{"compound": "the gas-phase reaction Zn(N(CH3)2)(C2H5) → ZnH(C2H5) + CH3NCH2", "method": "rev-vdW-DF2//PBE0-D3(BJ)", "remark": "the same calculation in ωB97M-V missed its lab check on main-group barriers", "ΔH‡_298 (single step) [kJ/mol]": 157.9}
{"compound": "the gas-phase reaction Rh(Me-amd)(C2H4)2 + H2 → RhH(C2H4)2 + HMe-amd", "system": "Me-amd: N,N'-dimethylacetamidinato", "method": "CCSD(T)//PBE0-D3(BJ)", "remark": "not checked against measurements; the saddle lies below the separated products; oxidative addition wasn't searched", "ΔH‡ (298 K), one step, relative to separated reactants [kJ/mol]": 72.6}
{"compound": "the gas-phase reaction TiCp(OMe)3 + H2O → TiCp(OH)(OMe)2 + MeOH", "method": "CCSD(T)//PBE0-D3(BJ)", "remark": "not checked against measurements; the barrier from the reactants' complex may be much higher", "ΔH‡ (298 K), one step, relative to separated reactants [kJ/mol]": 24.5}
{"compound": "the gas-phase reaction HfCpCl3 + Si(OH)(CH3)(OSiH3)2 → Hf(OSi(CH3)(OSiH3)2)CpCl2 + HCl", "system": "second reactant: a molecular model of a silanol beside a methyl; surface modeled: a low-k organosilicate", "method": "PBE0-D3(BJ)//ωB97X-D3(BJ)", "remark": "not checked against measurements; the saddle lies below the separated products", "enthalpic barrier at 298 K from infinitely separated reactants along the singlet reaction path [kJ/mol]": -12.2}
{"compound": "gas-phase reaction Mo(NtBu)2(OiPr)2 → Mo(NtBu)2H(OiPr) + Me2CO", "method": "PBE0-D3(BJ)", "remark": "not checked against measurements", "ΔH^‡(298 K), single step [kJ/mol]": 149.0, "Δ‡S (one step, 298 K, 1 bar) [J/(mol K)]": 2}
{"compound": "gas-phase reaction Ge(OEt)4 → GeH(OEt)3 + MeCHO", "method": "ωB97M(2)//PBE0-D3(BJ)", "remark": "not checked against measurements", "ΔH^‡(298 K), single step [kJ/mol]": 257.8}
{"compound": "gas-phase reaction GaMe2Et → GaHMe2 + C2H4", "method": "ωB97M(2)//PBE0-D3(BJ)", "remark": "the same calculation in ωB97M-V missed its lab check", "ΔH^‡(298 K), single step [kJ/mol]": 150.2}
{"compound": "gas-phase reaction Mo(NMe2)4 + H2O → Mo(NMe2)3(OH) + HNMe2", "method": "ωB97M(2)//PBE0-D3(BJ)", "remark": "not checked against measurements; the barrier from the reactants' complex may be much higher", "ΔH‡ (298 K), one step, relative to separated reactants [kJ/mol]": 4.6}
{"compound": "gas-phase silylation reaction B(CH3)3 + Si2H6 → CH3B(CH3)SiH3 + SiH3CH3", "method": "CCSD(T)//ωB97X-D3(BJ)", "remark": "not checked against measurements", "enthalpic barrier at 298 K from infinitely separated reactants along the singlet reaction path [kJ/mol]": 164.7}
{"compound": "gas-phase reaction Nb(CH3O)5 → Nb(CH3O)3(HCHO) + CH3OH", "method": "ωB97M-V//PBE0-D3(BJ)", "remark": "this method missed its lab check on main-group barriers", "ΔH‡_298 (single step) [kJ/mol]": 176.8}
{"compound": "gas-phase reaction SiH3(OMe) → SiH4 + HCHO", "method": "ωB97M(2)//PBE0-D3(BJ)", "remark": "not checked against measurements", "ΔH^‡(298 K), single step [kJ/mol]": 312.8}
{"compound": "gas-phase reaction BCl2(NHiPr) → BCl2(NH2) + propene", "method": "PBE0-D3(BJ)", "remark": "not checked against measurements", "ΔH^‡(298 K), single step [kJ/mol]": 317.9, "Δ‡S (one step, 298 K, 1 bar) [J/(mol K)]": 13}
{"compound": "gas-phase reaction Rh(allyl)3 + H2 → Rh(allyl)2H + propene", "method": "CCSD(T)//PBE0-D3(BJ)", "remark": "not checked against measurements; oxidative addition wasn't searched", "ΔH‡ (298 K), one step, relative to separated reactants [kJ/mol]": 105.0}
{"compound": "gas-phase reaction Te(NEtMe)2 → TeH(NEtMe) + MeN=CHMe", "method": "ωB97M-V//PBE0-D3(BJ)", "remark": "not checked against measurements; unsure, as CCSD(T) disagrees", "ΔH^‡(298 K), single step [kJ/mol]": 209.5, "GTS − G_reactants at 298 K and 1 bar, single step [kJ/mol]": 208, "GTS − G_reactants at 500 K and 1 bar, single step [kJ/mol]": 207, "GTS − G_reactants at 700 K and 1 bar, single step [kJ/mol]": 206}
{"compound": "the gas-phase silylation B(CH3)3 + SiH4 → CH3B(CH3)SiH3 + CH4", "method": "r2SCAN-D4//ωB97X-D3(BJ)", "remark": "not checked against measurements", "enthalpic barrier at 298 K from infinitely separated reactants along the singlet reaction path [kJ/mol]": 108.4}
{"compound": "gas-phase abstraction pathway from ReCl5 + H to ReCl4 + HCl", "method": "ωB97M-V//ωB97X-D3(BJ)", "remark": "this method missed its lab check on activation energies; strong spin-orbit coupling is left out", "ΔH‡(298 K) from separated reactants on the quartet surface [kJ/mol]": 33.5}
{"compound": "gas-phase oxidative addition MoCp2 + CH3OH → MoH(CH3O)Cp2", "method": "PBE0-D3(BJ)//ωB97X-D3(BJ)", "remark": "the same calculation in ωB97M-V missed its lab check on activation energies", "ΔH‡ (298 K, triplet path, vs. separated reactants) [kJ/mol]": 126.3}
{"compound": "gas-phase reaction Te(NEt2)2 + H2O → Te(NEt2)(OH) + HNEt2", "method": "ωB97M(2)//PBE0-D3(BJ)", "remark": "not checked against measurements; the barrier from the reactants' complex may be much higher", "ΔH‡ (298 K), one step, relative to separated reactants [kJ/mol]": 33.3}
{"compound": "the gas-phase reaction SnH3(nPr) → SnH4 + propene", "method": "ωB97M(2)//PBE0-D3(BJ)", "remark": "not checked against measurements", "ΔH^‡(298 K), single step [kJ/mol]": 336.6}
{"compound": "gas-phase proton-transfer reaction SiHCl3 + HCl → SiCl4 + H2", "method": "ωB97M-V//ωB97X-D3(BJ)", "remark": "this method missed its lab check on activation energies", "enthalpic barrier at 298 K from infinitely separated reactants along the singlet reaction path [kJ/mol]": 177.0}
{"compound": "gas-phase abstraction pathway from NbCl5 + H to NbCl4 + HCl", "method": "ωB97M-V//ωB97X-D3(BJ)", "remark": "this method missed its lab check on activation energies", "activation enthalpy at 298 K relative to the separated reactants on the doublet surface [kJ/mol]": 14.9}
{"compound": "the gas-phase reaction Ga(OEt)3 + H2S → Ga(OEt)2(SH) + EtOH", "method": "r2SCAN-D4//PBE0-D3(BJ)", "remark": "not checked against measurements; the saddle lies below the separated products; the reactants first form a complex; the barrier from the reactants' complex may be much higher", "ΔH‡ (298 K), one step, relative to separated reactants [kJ/mol]": -36.1}
{"compound": "gas-phase reaction NbI5 + NH3 → NbI4(NH2) + HI", "method": "PBE0-D3(BJ)//ωB97M-V", "remark": "not checked against measurements; the saddle lies below the separated products; the barrier from the reactants' complex may be much higher", "ΔH‡ (298 K), one step, relative to separated reactants [kJ/mol]": 31.0}
{"compound": "gas-phase reaction MoF6 + H2 → MoHF5 + HF", "method": "ωB97M(2)//PBE0-D3(BJ)", "remark": "not checked against measurements", "ΔH‡ (298 K), one step, relative to separated reactants [kJ/mol]": 175.1}